Formula & Symmetry & Method & Result \\
\hline
Pd$_{3}$Au & Imm2 & r²SCAN & interband ε2 (0.5 eV) 84; interband ε2 (0.75 eV) 50; interband ε2 (1 eV) 36; interband ε2 (1.25 eV) 28; interband ε2 (1.5 eV) 24; interband ε2 (2 eV) 18 \\
CaAg$_{4}$Al$_{6}$ & P$\bar{6}$m2 & r²SCAN & interband ε2 (3 eV) 15; interband ε2 (5 eV) 3.3 \\
ScPtGaSi & C2/m & r²SCAN & interband ε2 (3 eV) 17; interband ε2 (5 eV) 10 \\
Mg$_{2}$Ir$_{5}$B$_{2}$As & P4/mbm & r²SCAN & interband ε2 (0.5 eV) 37; interband ε2 (0.75 eV) 28; interband ε2 (1 eV) 21; interband ε2 (1.25 eV) 16; interband ε2 (1.5 eV) 20; interband ε2 (2 eV) 18 \\
Zr$_{2}$TcIr & Fm$\bar{3}$m & r²SCAN & interband ε2 (0.5 eV) 38; interband ε2 (0.75 eV) 33; interband ε2 (1 eV) 26; interband ε2 (1.25 eV) 23; interband ε2 (1.5 eV) 24; interband ε2 (2 eV) 28 \\
AgIn7 & Fm-3m & r²SCAN & interband ε2 (0.5 eV) 152; interband ε2 (0.75 eV) 79; interband ε2 (1 eV) 57; interband ε2 (1.25 eV) 55; interband ε2 (1.5 eV) 34; interband ε2 (2 eV) 13 \\
Rh2GeSi & Pmn21 & r²SCAN & interband ε2 (3 eV) 17; interband ε2 (5 eV) 12 \\
Ti$_{3}$Mo$_{2}$Au & P4/mmm & r²SCAN & interband ε2 (0.5 eV) 87; interband ε2 (0.75 eV) 71; interband ε2 (1 eV) 54; interband ε2 (1.25 eV) 37; interband ε2 (1.5 eV) 28; interband ε2 (2 eV) 23 \\
ordered Hf$_{0.5}$Zr$_{0.5}$ZnGa & P$\bar{3}$m1 & r²SCAN & interband ε2 (3 eV) 15; interband ε2 (5 eV) 14 \\
NaIr2Ga2 & P4/mbm & r²SCAN & interband ε2 (0.5 eV) 54; interband ε2 (0.75 eV) 35; interband ε2 (1 eV) 38; interband ε2 (1.25 eV) 32; interband ε2 (1.5 eV) 20; interband ε2 (2 eV) 14 \\
Ti$_{4}$TaNb$_{2}$ & P$\bar{1}$ & r²SCAN & interband ε2 (3 eV) 17; interband ε2 (5 eV) 11 \\
YBiS & P4/nmm & r²SCAN+rVV10 & interband ε2 (3 eV) 3.2; interband ε2 (5 eV) 7.1 \\
Zr$_{2}$Cu$_{3}$AuAl$_{2}$ & P3m1 & r²SCAN & interband ε2 (3 eV) 14; interband ε2 (5 eV) 11 \\
Hf3Zn4Ga2 & C2/m & r²SCAN & interband ε2 (3 eV) 13; interband ε2 (5 eV) 13 \\
HfTi$_{2}$Rh$_{3}$ & P4/mmm & r²SCAN & interband ε2 (3 eV) 18; interband ε2 (5 eV) 13 \\
Sr3TlBi2 & Immm & r²SCAN+rVV10 & interband ε2 (3 eV) 10; interband ε2 (5 eV) 6.1 \\
Ni$_{4}$ZnAl$_{3}$ & P4/mmm & r²SCAN & interband ε2 (3 eV) 11; interband ε2 (5 eV) 8.8 \\
Ba$_{2}$Au$_{5}$Ga & I4mm & r²SCAN & interband ε2 (3 eV) 6.9; interband ε2 (5 eV) 5.2 \\
MgAg$_{5}$Ga$_{2}$ & I4/mmm & r²SCAN & interband ε2 (3 eV) 8.5; interband ε2 (5 eV) 3.5 \\
PdCuGa5 & C2/c & r²SCAN & interband ε2 (0.5 eV) 131; interband ε2 (0.75 eV) 83; interband ε2 (1 eV) 64; interband ε2 (1.25 eV) 61; interband ε2 (1.5 eV) 52; interband ε2 (2 eV) 33 \\
SrAgZnAl2 & Imm2 & r²SCAN & interband ε2 (3 eV) 12; interband ε2 (5 eV) 4.3 \\
Ag$_{3}$Zn$_{2}$Al$_{6}$ & R$\bar{3}$m & r²SCAN & interband ε2 (3 eV) 9.7; interband ε2 (5 eV) 2.8 \\
BaAuZn$_{11}$ & C2/m & r²SCAN & interband ε2 (0.5 eV) 109; interband ε2 (0.75 eV) 65; interband ε2 (1 eV) 51; interband ε2 (1.25 eV) 47; interband ε2 (1.5 eV) 39; interband ε2 (2 eV) 27 \\
CeIrH$_{3}$ & Cmcm & r²SCAN & interband ε2 (0.5 eV) 13; interband ε2 (0.75 eV) 15; interband ε2 (1 eV) 12; interband ε2 (1.25 eV) 7.1; interband ε2 (1.5 eV) 6.4; interband ε2 (2 eV) 9.7 \\